Computed values

B2 ScMg by PBE => computed band gap 0.00 eV
orthorhombic LiAg3Pd2H4 (space group Amm2), +2% uniaxial strain along [100] by r2SCAN => lattice constant a 4.660 Å, lattice constant b 4.556 Å, lattice constant c 10.65 Å, density 8.043 g/cm³, mean distance to the nearest neighbour 1.808 Å, shortest distance from Pd to its first shell of neighbours 1.676 Å
orthorhombic SnSi7 (space group Amm2) by LDA => volume 21.2 Å³/atom
monoclinic Co2Ag3Cu (space group P2/m) by LDA => volume 13.5 Å³/atom
rhombohedral AgNO3 (space group R-3c), on the lattice of NaNO3 by HSE06@PBE => computed smallest direct gap 3.226 eV
trigonal LiCuFBr (space group P3m1) by optB88-vdW (remark: doubtful: it relaxed to a cell whose proportions differ from the given one's by over 8%) => volume 18.1 Å³/atom
monoclinic HfTaN2 (space group C2/m) by PBEsol => density 14.40 g/cm³, mean distance to the nearest neighbour 2.227 Å, lattice constant a 12.67 Å, lattice constant b 2.987 Å, lattice constant c 7.758 Å, β of the conventional cell 114.0 °
cubic RbPbI3 (space group Pm-3m) by PBE => volume 52.3 Å³/atom
wurtzite SiGe (space group P63mc), +2.4% biaxial strain in the (10-10) plane by PBE => energy relative to the unstrained cell 13.46 meV/atom, mean in-plane stress, positive in tension 3.899 GPa
orthorhombic SnWO5 (space group Amm2), on the lattice of VWO5 by PBEsol => computed band gap 0.00 eV
WTe2, 2D sheet by LAK => electron affinity 3.59 eV
monoclinic WMoO6 (space group P21), +1.6% biaxial strain in the (001) plane by PBE0@PBE => computed smallest direct gap 3.594 eV
MgCdSSe (space group P3m1), +3.6% uniaxial strain along [11-20], other dimensions held by PBEsol+D3(BJ) => hole mass (harmonic mean over directions) 0.485 m_e
WO3 (space group Cmcm), +3% shear strain between [001] and [100] by r2SCAN => energy relative to the unstrained cell 2.736 meV/atom, shear stress 2.082 GPa
trigonal WMo2 (space group P-3m1), -1% biaxial strain in the (0001) plane by PBEsol => lowest optical phonon at the zone centre (negative if imaginary) 183.6 cm⁻¹
orthorhombic Ti2NbVSi4 (space group Pmmm), +1.5% biaxial strain in the (001) plane by PBE => density of states within about 0.2 eV of the Fermi level 0.596 states/eV per atom, energy relative to the unstrained cell 3.297 meV/atom, mean in-plane stress, positive in tension 2.354 GPa
PtLi4 (space group Im-3m) by PBE (remark: doubtful: it includes the strain energy of another functional's geometry) => formation energy -0.21 eV/atom
tetragonal CoPd2Si6 (space group I4/mmm) by LDA (VWN) => density of states within about 0.2 eV of the Fermi level 0.226 states/eV per atom
tetragonal Sr2TiRuO6 (space group I4/m) by revPBE => density of states within about 0.2 eV of the Fermi level 0.597 states/eV per atom
monoclinic Tl2Ge2Br3I3 (space group Cm) by PET-OMat-S (machine-learned potential) => formation energy -0.69 eV/atom
trigonal HfSSe (space group P3m1), +1.5% biaxial strain in the (0001) plane, other dimensions held by LDA => energy relative to the unstrained cell 4.827 meV/atom, mean in-plane stress, positive in tension 2.338 GPa
rhombohedral TaSTe (space group R3m) by r2SCAN+rVV10 (remark: doubtful: it includes the strain energy of another functional's geometry) => formation energy -0.79 eV/atom
hexagonal MgZn2O3 (space group P63mc), on the lattice of CdZn2O3 by r2SCAN => elastic constant C33 167.0 GPa, elastic constant C44 44.07 GPa, Poisson's ratio (Hill average) 0.252, longitudinal speed of sound in a polycrystal 5.997 km/s, transverse speed of sound in a polycrystal 3.453 km/s, elastic Debye temperature 483.4 K
trigonal NbVC (space group P3m1) by PBE => formation energy -0.48 eV/atom